{"compound": "hydroxylated monoclinic HfO2(-111), with 2.3 terminal OH and 2.3 bridging OH per nm²", "system": "band of the bend of OH bonded to two Hf (the 2nd highest in wavenumber of 5 such; 2 modes per cell) at the reacting site after the step (O)2HfCl2* + H2O → (O)2HfCl(OH)* + HCl (earlier: HfCl4 binds at O-H and loses Cl as HCl, then the grafted group loses Cl as HCl to another O-H), 1.3 nm² cell", "method": "rev-vdW-DF2", "remark": "not checked against measurements; the product may have lower forms", "absolute IR intensity A per cell (E-field perpendicular to the surface) [km/mol]": 50}
{"compound": "glassy Ga2O3", "system": "Ga atom (neighbours O at 1.86, 1.88, 1.88 and 1.90 Å; nearest metal Ga at 2.89 Å; 4.12 Å from the defect) at an O vacancy holding one H (charge 0; as H on metal; the missing O was bonded to 2 Ga; nearest metals Ga at 1.2 Å, Ga at 2.2 Å, Ga at 3.2 Å, Ga at 3.5 Å and Ga at 3.5 Å)", "method": "r2SCAN", "remark": "a learned potential made the glass; this form is never the stable one in HSE06", "N_s↑ − N_s↓ in the atom's PAW sphere [electrons]": 0.005, "p-orbital spin population in the atom's PAW sphere [electrons]": 0.004, "d component of the site-projected spin magnetisation (PAW sphere) [electrons]": 0.000}
{"compound": "single V atom on unsupported 1H-phase WS2 monolayer with one W atom removed", "system": "adatom at its adsorption site, supercell with 80 sheet atoms", "method": "r²SCAN+rVV10", "energy of the highest occupied state referenced to the atom-side vacuum level [eV]": -5.18, "LUMO level, with the atom-side vacuum level as zero [eV]": -4.84}
{"compound": "Ba-doped tetragonal (P42/nmc) HfO2 with Ba on 3.12% of cation sites and compensating vacancies on 1.56% of O sites", "system": "-1% biaxial strain relative to the polar phase's (001) plane, lowest-energy orientation for this phase, one Hf31BaO63 SQS cell", "method": "r²SCAN+rVV10", "remark": "the tetragonal cell is distorted, and is tetragonal only on average", "volume per cation [Å³]": 33.14, "σ_∥ (mean in-plane stress, tensile positive) [GPa]": -2.3}
{"compound": "one Bi atom on a free-standing trigonal-prismatic (1H) WS2 monolayer missing two adjacent S atoms from its upper face", "method": "r²SCAN+rVV10", "remark": "not checked against measurements", "activation energy for passing through the sheet from above, starting from the landing site [eV]": 7.89, "out-of-plane diffusion barrier across the sheet from the bottom side, from the landing site [eV]": 5.41}
{"compound": "pair of neutral Ta and Bi atoms in vacuum", "system": "putative electronic ground state", "method": "scalar-relativistic r²SCAN", "energy of the next electron configuration found above the lowest at 0.45 Å separation [eV]": 0.18, "energy of the next electron configuration found above the lowest at 1 Å separation [eV]": 0.83, "energy of the next electron configuration found above the lowest at 1.1 Å separation [eV]": 0.02, "energy of the next electron configuration found above the lowest at 1.2 Å separation [eV]": 0.24, "energy of the next electron configuration found above the lowest at 1.3 Å separation [eV]": 0.05, "energy of the next electron configuration found above the lowest at 1.4 Å separation [eV]": 0.61}
{"compound": "clean, dimerized Si0.5Ge0.5(100) with p(2x2) dimer buckling", "system": "O atom (bonded to H and C) of intact adsorbed acetic acid, surface coverage 0.82 nm⁻²", "method": "r²SCAN ΔSCF on r²SCAN+rVV10 geometries", "remark": "not checked against measurements; one random arrangement of the alloy; less sure, as electrons probably drifted into a level that the hole pulls down", "change in oxygen 1s binding energy from that of oxygen bonded to hydrogen and carbon in AcOH vapor [eV]": -1.15, "final-state (screening) part of the O 1s shift (relative to O bonded to H and C in gaseous AcOH) [eV]": -3.03}
{"compound": "α-cristobalite SiO2(101) with 4.9 single silanols per nm²", "system": "ordered monolayer of the aminosilane C15H35NSi (O-H* + R-SiMe2(NMe2) → O-SiMe2R* + HNMe2, R = undecyl), 2.45 molecules per nm², 2 per cell", "method": "r²SCAN+rVV10 on rev-vdW-DF2 geometries", "remark": "this kind of calculation missed its lab check; such changes were mostly too negative", "Φ_coated − Φ_uncoated (step in E_vac at zero band bending) [eV]": -0.73}
{"compound": "wz-Ga0.75Sc0.25N with a cation-site La concentration of 16.7%", "system": "cell relaxed to zero stress, single Ga28Sc12La8N48 SQS, lowest-energy polarization inversion path found with no imposed uniformity, 48 f.u.", "method": "r²SCAN+rVV10", "remark": "not checked against measurements", "polarization switching barrier [meV per formula unit]": 37.1}
{"compound": "cluster of 5 Al atoms on the bare GaAs(110) surface", "system": "most favorable adsorption geometry found, cluster unreacted with the surface", "method": "r²SCAN+rVV10", "remark": "this method missed its lab check; the flat form isn't level", "island binding energy per atom with respect to well-separated adatoms (> 0 if bound) [eV]": 0.70, "formation energy per atom relative to the bulk metal [eV]": 0.73, "average energy per atom needed to remove all atoms of the cluster from the surface to vacuum as free atoms [eV]": 3.00, "E_3 + E_2 − E_N (adsorbed clusters, N the total number of atoms) [eV]": 1.52}
{"compound": "amorphous Al2O3 surface bearing 7.2 OH groups per nm²", "system": "reaction BuPO3H2 → O2P(OH)Bu* + H* (by O-H scission; BuPO3H2 = butylphosphonic acid), 1.11 nm² periodic slab model", "method": "r²SCAN+rVV10", "remark": "one patch of a glass that a learned potential made; other bonds change too; the slab has a lower form", "q_B(reacting Al, TS) from Bader charge analysis [e]": 2.61, "q_B(reacting H, TS) from Bader charge analysis [e]": 0.64}
{"compound": "isolated Cu adatom at the B-type step (triangular microfacet) on Ir(111)", "method": "transition-state theory on PBEsol with r²SCAN+rVV10's prefactor", "remark": "the same calculation in r2SCAN+rVV10 missed its lab check on barriers", "hop frequency per pathway along the bottom of the step at 25 °C [s⁻¹]": 880, "hop frequency per pathway along the bottom of the step at 100 °C [s⁻¹]": 69000, "hop frequency per pathway along the bottom of the step at 250 °C [s⁻¹]": 1e+07, "hop frequency per pathway along the bottom of the step at 400 °C [s⁻¹]": 1.6e+08}
{"compound": "HfO2 (polar orthorhombic, No. 29) doped with Nb on 12.5% of cation sites and N on 6.25% of anion sites", "system": "zero external stress, one Hf28Nb4O60N4 SQS supercell, one domain, index 1 for the long axis and 3 for the polar axis, pointing along P relative to fluorite", "method": "PBEsol", "remark": "not checked against measurements", "C44 [GPa]": 88, "C55 [GPa]": 90, "C66 [GPa]": 131}
{"compound": "an interstitial O2 molecule in amorphous In-Ga-Zn oxide (In:Ga:Zn = 2:1:2)", "system": "at a site beside a void where it rests at charge 0 as a triplet O2 molecule, with O bonded to In at 2.57 Å, and O bonded to no metal", "method": "HSE06 (relaxed in HSE06)", "remark": "a learned potential made the glass; not checked against measurements, and a related check on crystals missed; one site in one model", "trap depth E_c − E_t (0/-2) [eV]": 0.56, "trap depth E_c − E_t (0/-1) [eV]": 0.79, "trap depth E_c − E_t (-1/-2) [eV]": 0.33}
{"compound": "the aqueous equilibrium [Fe(H2O)6]²⁺ + C3H4N2 ⇌ [Fe(C3H4N2)(H2O)5]²⁺ + H2O", "system": "ligand, in any protonation state: imidazole", "method": "ωB97M-V/SMD//B3LYP-D4 with 12 explicit outer waters", "remark": "this method missed its lab check; the method's mean absolute error on like measurements is 1.8 log units", "log K for binding at 25 °C": 4.6, "Δ_rG⦵(25 °C) [kJ mol⁻¹]": -26.4}
{"compound": "rhodium", "space_group": "No. 225", "system": "substitutional Zn solute on the Rh site at a coherent (111) twin boundary", "method": "r2SCAN", "net atomic charge of Zn from Bader analysis, site nearest the fault plane [e]": 0.51, "nearest-neighbor distance of Zn on the site nearest the fault plane [Å]": 2.689, "Q_Bader(Zn), far from the fault [e]": 0.52, "d_NN(Zn) far from the fault [Å]": 2.683, "relaxation volume at a bulk-like site far from the fault plane [Å³]": -0.3}
{"compound": "an intermediate of the gas-phase ligand exchange Ir(acac)(CO)2 + SiCl4 → IrCl(CO)2 + SiCl3OC(CH3)(CHC(CH3)(O))", "system": "singlet, with both the old and the new bonds; acac: acetylacetonate", "method": "PW6B95-D3(BJ)//ωB97X-D3(BJ)", "remark": "not checked against measurements", "H − H(separated reactants) at 298 K [kJ mol⁻¹]": 35.2}
{"compound": "β-Si3N4", "space_group": "P63/m", "system": "interstitial Ir, charge -1", "method": "r2SCAN", "average net Bader charge of 2 silicon atoms at a distance of 3.8 Å from the defect centre [e]": 3.08, "average net Bader charge of 3 nitrogen atoms at a distance of 4.0 Å from the defect centre [e]": -2.30}
{"compound": "Si–H cleavage reaction of SiF3-H with OH⁻ in water", "system": "explicit solvation by 3 further H2O, 1 mol dm⁻³ etchant, by an associative mechanism", "method": "LC-ωPBE-D3(BJ)/SMD//B3LYP-D4", "remark": "this method missed its lab check", "Gibbs free energy of the reactant complex relative to the separated reactants at 25 °C [kJ mol⁻¹]": 34.4, "ΔG(INT) vs. separated reactants (adduct, 25 °C) [kJ mol⁻¹]": -72.6, "Gibbs energy of the second transition state relative to the separated reactants (Si-O forms, Si-H breaks and 3 H transfers, 25 °C) [kJ/mol]": 22.3, "ΔG_PC relative to isolated reactants (T = 25 °C) [kJ mol⁻¹]": -158.8}
{"compound": "gaseous HfCp2F2", "system": "name: bis(cyclopentadienyl)difluorohafnium", "method": "B2GP-PLYP-D3(BJ)//ωB97X-D3(BJ)", "remark": "not checked against measurements; more diffuse functions might bind the anion more; the ion is at best metastable", "VDE (anion) [eV]": 0.15}
{"compound": "clean Ru(0001)", "system": "ordered monolayer of the carboxylic acid C9H18O2 (R-COOH → RCOO* + ½ H2, R = octyl), molecular coverage 4.54 nm⁻², 2 per periodic cell", "method": "rev-vdW-DF2", "remark": "this kind of calculation missed its lab check; such tilts were far too large", "average chain tilt angle with respect to the surface normal [deg]": 40}
{"compound": "reaction Ru(Me-amd)(CO)2* → Ru(Me-amd)(CO)* + CO* on Al-terminated RuAl(100)", "system": "Me-amd: N,N'-dimethylacetamidinate", "method": "harmonic transition-state theory on rev-vdW-DF2", "remark": "this method missed its lab check on barriers; the saddle has no imaginary mode on a rigid slab; the barrier may be too low, as DFT didn't follow the whole path", "log10 of the rate constant of the forward reaction in s⁻¹ at 200 °C": -2.7, "log10 of the rate constant of the forward reaction in s⁻¹ at 300 °C": 0.1, "log10 of the rate constant of the forward reaction in s⁻¹ at 400 °C": 2.0, "base-10 logarithm of the per-site reverse rate constant in s⁻¹ at 300 °C and unit coverages": 5.2}
{"compound": "F on O's site in amorphous In-Ga-Zn oxide (In:Ga:Zn = 2:1:1)", "system": "at an O site originally bonded to Ga at 1.86 Å, Ga at 1.88 Å, Zn at 2.10 Å, In at 2.14 Å", "method": "r2SCAN", "remark": "a learned potential made the glass; not checked against measurements; one site in one model", "energy change on filling the oxygen vacancy from ½F2 (charge 0 before and +1 after, Fermi level at the conduction band edge, negative if favourable) [eV]": -4.64, "energy change on filling the oxygen vacancy from ½F2 (charge +2 before and +1 after, Fermi level at the conduction band edge, negative if favourable) [eV]": -4.38}
{"compound": "gas-phase reaction SnMe3(OiPr) → SnMe3(OH) + propene", "method": "r²SCAN-D4//PBE0-D3(BJ)", "remark": "not checked against measurements", "one-step enthalpy of the transition state relative to the reactants at 298 K [kJ mol⁻¹]": 238.1}
{"compound": "F on O's site in amorphous InGaZnO4 of low density (5.53 g/cm³)", "system": "at an O site originally bonded to Zn at 1.98 Å, In at 2.15 Å, In at 2.40 Å, In at 2.40 Å", "method": "HSE06", "remark": "a learned potential made the glass; not checked against measurements; one site in one model", "energy change on filling the oxygen vacancy from ½F2 (charge 0 before and +1 after, Fermi level at the conduction band edge, negative if favourable) [eV]": -4.06, "energy change on filling the oxygen vacancy from ½F2 (charge +2 before and +1 after, Fermi level at the conduction band edge, negative if favourable) [eV]": -3.96}
{"compound": "LaPd2Si2", "space_group": "I4/mmm", "system": "r2SCAN structure", "method": "PBEsol", "product of bulk resistivity and electron mean free path for current along a, with constant mean free path [×10⁻¹⁶ Ω m²]": 15.1, "ρ₀λ product along c (constant mean free path approximation) [×10⁻¹⁶ Ω m²]": 8.63, "resistivity × mean free path (constant MFP, based on direction-averaged conductivity) [×10⁻¹⁶ Ω m²]": 12.1}
{"compound": "ZrH⁺ + Cl dissociation pathway of isolated ZrHCl⁺", "method": "ωB97M-V//ωB97X-D3(BJ)", "remark": "not checked against measurements", "energy change on dissociation at 0 K [eV]": 4.68}
{"compound": "paratellurite (tellurium dioxide)", "system": "Mg at the Te position, under the most favourable growth conditions for the dopant, Δμ_Mg = -5.47 eV and Δμ_Te = -0.97 eV relative to the elemental phases", "method": "r²SCAN with HSE06 band edges", "remark": "not checked against measurements", "defect formation energy ΔH_D,q (q = 0, E_F = E_V) [eV]": 3.29, "defect formation energy ΔH_D,q (q = -2, E_F = E_V) [eV]": 5.53, "E_form (E_F at midgap) [eV]": 1.37}
{"compound": "a-ZrO2/a-SiO2 stack", "system": "mean line of the regular Si atoms inside the amorphous SiO2 in a stack", "method": "r²SCAN ΔSCF on HSE06 geometries", "remark": "one small model of the interface", "Si 2p core-level binding energy referenced to the a-ZrO2 VBM (calibrated against one experimental line) [eV]": 100.83}
{"compound": "gaseous [Be(OH)2]2", "method": "PBE0-D3(BJ)", "total dipole moment [D]": 0.03, "HOMO energy level [eV]": -8.27, "calculated energy difference between the LUMO and the HOMO [eV]": 7.64, "ZPE correction to the electronic energy [kJ mol⁻¹]": 163.4, "standard absolute molar entropy, 298 K [J/(mol K)]": 355, "harmonic vibrational frequency of the most intense IR band [cm^-1]": 1251}
{"compound": "a-InGaZnO (In:Ga:Zn = 1:3:2)", "system": "Ga atom (bonded to 4 O; 3.82 Å from the defect) at an O vacancy (charge +2; the missing O was bonded to 1 In, 1 Ga and 1 Zn; nearest metals In at 2.2 Å, Ga at 2.5 Å, Zn at 2.7 Å, Zn at 3.0 Å and Ga at 3.8 Å)", "method": "HSE06 on r²SCAN geometries", "remark": "such values missed their lab check; a learned potential made the glass; includes a lasting rearrangement of the glass", "⁷¹Ga NMR quadrupolar coupling parameter C_Q [MHz]": 23.4}
{"compound": "pentamolybdenum trisilicide (100)", "space_group": "No. 140", "system": "outer planes as cut: Si2/Mo2/Mo2Si2/Mo2 at depths of 0.0/0.9/1.6/2.4 Å, axes: 9.7 × 9.7 × 4.9 Å", "method": "optB88-vdW//rev-vdW-DF2", "remark": "not checked against measurements", "specific surface energy (at mid-range chemical potentials) [J/m^2]": 2.20}